Computed values

formula  space group  method  remark  alloy formation enthalpy from the Cm parent compounds Ga<sub>6</sub>AsSb<sub>5</sub> and In<sub>6</sub>AsSb<sub>5</sub> [meV per atom]
In<sub>5</sub>GaAsSb<sub>5</sub>  Cm, monoclinic  LAK  doubtful: it includes the strain energy of another functional's geometry  23.09